Relaxed structures from a DFT study of F on O's site next to Hf on Zr's site in ZrO2 (P21/c); on the O site with 3 Zr at 2.05 to 2.16 Å

They can include metastable forms, forms that only their symmetry keeps from distorting, and reference structures, such as a clean host or a free molecule. Many lattices were held, and may come from another functional. Learned potentials proposed many of the starting structures, and made any amorphous part.

A supercell with the defect (1 F, 1 Hf, 95 O and 47 Zr atoms, charge +1), relaxed in r2SCAN:
144
Lattice="-4.2917 -10.4497 -5.2508 4.2917 -10.4497 5.2508 -11.1685 5.2249 5.2802" pbc="T T T"
Zr -3.39 -10.229 -3.734
O -4.959 -9.116 -2.752
O -4.481 -11.807 -2.501
O -4.491 -6.569 -2.503
O -2.622 -14.789 -1.821
O -7.772 -9.568 -1.829
O -2.625 -9.554 -1.835
O -2.626 -4.27 -1.83
Zr -6.054 -10.668 -1.519
Zr -6.086 -5.478 -1.519
Zr -3.808 -13.288 -1.08
Zr -8.98 -8.069 -1.091
Zr -3.819 -8.057 -1.1
O -2.095 -17.404 -0.805
O -7.249 -12.166 -0.797
O -2.102 -12.166 -0.789
O -7.266 -6.961 -0.785
O -12.434 -6.923 -0.766
O -2.112 -6.928 -0.789
O -0.215 -19.602 -0.131
O -5.387 -14.415 -0.106
O -0.24 -14.398 -0.113
O -10.556 -9.177 -0.098
O -5.388 -9.184 -0.116
O -0.24 -9.175 -0.119
O -10.547 -3.952 -0.096
O -5.408 -3.97 -0.122
O -0.265 -3.935 -0.115
O -4.912 -11.724 0.128
O -10.078 -6.5 0.138
O -4.924 -6.5 0.129
O -3.05 -13.961 0.813
O -8.203 -8.745 0.805
O -3.046 -8.734 0.801
O -13.352 -3.506 0.828
O -8.205 -3.511 0.814
O -3.056 -3.485 0.752
Zr -1.334 -18.066 1.102
Zr -6.484 -12.841 1.116
Zr -1.337 -12.843 1.103
Zr -11.648 -7.618 1.129
Zr -6.491 -7.623 1.119
Zr -1.332 -7.622 1.107
Zr -11.637 -2.387 1.139
Zr -6.504 -2.39 1.127
Zr -1.315 -2.447 1.172
Zr -4.26 -15.461 1.535
Zr 0.905 -15.447 1.523
Zr -9.4 -10.231 1.542
Zr -4.245 -10.232 1.529
Zr 0.906 -10.241 1.524
Zr -9.405 -5.009 1.542
Zr -4.24 -5.011 1.531
Zr 0.915 -5.019 1.524
Zr -4.243 0.206 1.527
O -2.544 -16.582 1.833
O -2.522 -11.34 1.834
O -7.692 -6.128 1.846
O -2.529 -6.118 1.835
O -7.694 -0.896 1.85
O -2.517 -0.91 1.792
O -7.69 -11.356 1.85
O -12.86 -6.127 1.856
O -5.827 -14.332 2.523
O -0.69 -14.343 2.528
O -10.978 -9.112 2.532
O -5.817 -9.109 2.519
O -0.65 -9.119 2.515
O -10.976 -3.883 2.534
O -5.813 -3.885 2.512
O -0.668 -3.889 2.523
O -5.821 1.334 2.522
O -5.353 -17.021 2.762
O -10.501 -11.801 2.761
O -5.343 -11.789 2.759
O -0.184 -11.826 2.762
O -10.512 -6.566 2.767
O -5.343 -6.563 2.755
O -0.195 -6.571 2.753
O -10.511 -1.336 2.775
O -5.35 -1.34 2.752
O -8.636 -14.769 3.434
O -3.493 -14.791 3.438
O -3.476 -9.554 3.434
O -8.63 -9.547 3.437
O -8.632 -4.322 3.44
O -3.467 -4.318 3.414
O -8.64 0.902 3.448
O 1.68 -9.59 3.45
Zr -6.912 -10.662 3.744
Zr -1.768 -10.673 3.737
Zr -1.768 -5.458 3.747
Zr -6.919 -5.441 3.743
Zr -6.921 -0.216 3.747
Zr -6.92 -15.891 3.752
Zr -12.068 -10.668 3.759
Zr -12.077 -5.441 3.756
Zr -12.09 -0.209 3.76
Hf 0.348 -13.343 4.14
Zr -9.804 -13.256 4.177
Zr -4.683 -13.283 4.163
Zr -9.832 -8.056 4.17
Zr -4.679 -8.057 4.16
Zr 0.477 -8.062 4.16
Zr -9.838 -2.833 4.172
Zr -4.675 -2.828 4.153
Zr -9.836 2.393 4.169
F 2.121 -12.161 4.405
O -2.958 -12.173 4.467
O -8.112 -12.149 4.492
O -8.126 -6.927 4.484
O -2.967 -6.942 4.47
O -8.124 -1.713 4.48
O -1.095 -9.198 5.146
O -6.247 -3.951 5.148
O -6.252 -9.175 5.151
O -0.602 -11.756 5.366
O -10.928 -11.708 5.397
O -5.774 -11.719 5.393
O -10.931 -6.491 5.403
O -5.776 -6.495 5.383
O -0.622 -6.513 5.381
O -10.935 -1.263 5.399
O -5.776 -1.269 5.38
O -11.05 3.963 5.366
O -3.902 -3.512 6.049
O -9.062 -8.737 6.064
O -3.912 -8.736 6.064
O 1.246 -8.739 6.054
O -9.063 -3.52 6.083
O -9.09 1.728 6.076
Zr -7.349 -7.619 6.371
Zr -2.195 -7.63 6.372
Zr -7.35 -2.387 6.36
Zr -5.116 -10.227 6.794
Zr -5.083 -5.011 6.774
O -8.559 -11.339 7.119
O -8.552 -6.142 7.144
O -3.388 -6.123 7.095
O -8.545 -0.893 7.1
O -6.688 -9.101 7.785
O -6.688 -3.896 7.78
O -6.194 -6.558 8.013
Zr -7.707 -5.345 8.95
